1. *SiClI$_2$ → *SiClI + *I on the Co/Si-terminated CoSi(100) facet: rev-vdW-DF2 (remark: not checked against measurements) reaction energy (each species adsorbed separately) -0.08 eV